{"compound": "CoRhBi2", "space_group": "P-3m1", "method": "r²SCAN+rVV10", "bulk elastic modulus [GPa]": 93}